Calculated properties

r2SCAN+rVV10 gives GaN(0001), with OH on three in four of the top Ga atoms and H2O on the rest, after adsorbing 7.6 HF per nm² (1.05 nm² cell) (remark: a rebuilt layer, which a real surface needn't reach; from a provisional projection; the polar slab has an unscreened field; the starting surface has a lower form) a mean H-N ICOHP (added H bonded to 1 N) of -9.10 eV and a mean H-N bond order ICOBI (added H bonded to 1 N) of 0.83.